DFT results

compound & space group & case & theory & remark & result \\
\hline
4H-SiC & - & As substituting for Si neighboring a Si-on-C antisite, 4H polytype, charge 0, spin 1/2, on the hexagonal site of C and the quasi-cubic site of Si, about Cs symmetry, nucleus: C with 4 Si at 1.87 to 1.90 Å, 3.38 Å from the atom with the most spin & r2SCAN on HSE06 geometries & this charge is never the stable one; in a test radical the isotropic part was over 25% off the all-electron value & A_iso(¹³C) 30.2 MHz; dipolar part of the ¹³C hyperfine interaction, (A∥ − A_iso)/2 0.42 MHz \\
C & Fd-3m & Be on C's site next to a vacancy of C, charge -1, spin 1/2, about Cs symmetry, nucleus: C with 4 C at 1.53 to 1.54 Å, 2.43 Å from the atom with the most spin, mean of 2 alike & PBEsol on HSE06 geometries & - & A_iso(¹³C) 22.7 MHz; dipolar part of the ¹³C hyperfine interaction, (A∥ − A_iso)/2 3.80 MHz; N↑ − N↓ in the atom's Voronoi cell 0.029 electrons \\